Computed values

Calculations on AgAlZrSe4 (space group I-4) with hybrid DFT (HSE06) yield an electron effective mass m* of 0.76 m_e.
Calculations on ZrNb2Si2C5 (space group P3m1) (ordered P3m1 structure with 30% unlike-atom pairs) with PET-OMat-S (machine-learned potential) yield a Debye temperature from elastic wave velocities of 454.8 K.
Calculations on In3Al2GaN5As (space group Cm) (uniaxial strain ε = -1.5% along [010]) with hybrid DFT (HSE06) yield a theoretical band-gap energy of 0.0 eV.
Calculations on V2MnS4Se2 (space group P3m1) with DFT (LDA) yield a D(E) averaged from about 0.2 eV below to about 0.2 eV above E_F of 0.750 states/eV per atom, a spin polarization near the Fermi level of 10.53 % and a max. atomic spin moment m_s of 1.074 μ_B.
Calculations on Ti3SeTe5 (space group P3m1) ([1-100], [11-20] shear strain component = +4.5%) with HSE06+D3(BJ) yield a theoretical band-gap energy of 0.0 eV.
With DFT (r2SCAN), we obtain for Zr2Sn (space group P63/mmc) a ρ of 7.546 g/cm³, an average nearest-neighbor distance of 2.944 angstrom, a lattice parameter along the a axis of 5.059 angstrom, a length of lattice vector c of 5.979 angstrom and an avg. 1NN shell distance (Zr site) of 3.191 angstrom.
In experiments on TiO2 (phase not stated), the band gap is 3.0 eV (298 K). With vdW-DF, we obtain for pyrite TiO2 a theoretical band-gap energy of 1.5 eV.
Calculations on RbTe (space group P-62m) (P = 2 GPa) with hybrid DFT (HSE06) yield an electron effective mass m* of 0.19 m_e.
With DFT (r2SCAN), we obtain for MnCoZrSi2 (space group I-4m2) (remark: doubtful) a lowest zone-centre optic mode frequency (negative when imaginary) of 165.8 1/cm.
Calculations on InBi (space group P4/nmm) with MACE-MPA-0 (machine-learned potential) yield a lowest zone-centre optic mode frequency (negative when imaginary) of 34.02 1/cm.
Calculations on LuPo (space group P6_3/mmc) with hybrid DFT (HSE06) yield a theoretical band-gap energy of 0.0 eV.
Calculations on CuAg5 (space group Cmmm) ((001)-plane biaxial strain: -3%) with SevenNet-l3i5 (machine-learned potential) yield a total energy per atom referenced to zero strain of 8.715 meV atom⁻¹ and an average in-plane stress (σ_xx + σ_yy)/2 (tensile > 0) of -2.979 GPa.
Calculations on C12H36Br2P4Tc (space group I-42m) (P = 3 GPa) with rVV10 yield a D(E) averaged from about 0.4 eV below to about 0.4 eV above E_F of 0.057 states/eV per atom, a spin polarization near the Fermi level of -80.66 % and a max. atomic spin moment m_s of 0.673 μ_B.
Calculations on XeF4 (space group I4/m) with DD-r²SCANH yield a theoretical smallest direct gap of 8.017 eV.
With DFT (LDA), we obtain for Zr6PdSe2 (space group P-62m) (remark: doubtful: it includes the strain energy of another functional's geometry) a ΔE_f of -0.8 eV/atom.
With hybrid DFT (HSE06), we obtain for IrGe4 (space group P3_121) ((0001)-plane biaxial strain: -4.5%) a V/N of 16 A^3/atom.